compound; symmetry; functional; share of the conduction edge's spins on one axis in HSE06 [%]; spin splitting at the conduction edge in HSE06 [meV]; band gap with spin-orbit coupling in HSE06 [eV]; share of the valence edge's spins on one axis in HSE06 [%]; spin splitting at the valence edge in HSE06 [meV]; Rashba coefficient of the conduction edge in HSE06 [eV Å]
BiInSe₂S; R3m; HSE06 with spin-orbit coupling; 50; 113; 0.55; 50; 140; 1.62